Simulation summary

Calculations on the (1 1 1) Cu surface (8.4 Å thick film) with PW91 (remark: doubtful: it includes the strain energy of another functional's geometry) yield an E_surf of 1.3 J/m^2. When Cu (fcc, Fm-3m) is measured, the mean surface energy is 1.7 J/m².
With MACE-MPA-0 (machine-learned potential), we obtain for the (10-10) Rh2 Th1 surface (P6₃/mmc, hexagonal) (12.1 Å thick film) an E_surf of 1.5 J/m^2.
Calculations on the (1 1 0) L10 NiFe surface (8.7 Å thick film) with WC (remark: doubtful: it includes the strain energy of another functional's geometry) yield an E_surf of 2.8 J/m^2.
Calculations on the (0 1 0) Al1 As1 In2 P2 surface (Imm2, orthorhombic) (12.4 Å thick film) with PET-OMat-S (machine-learned potential) yield an E_surf of 0.6 J/m^2.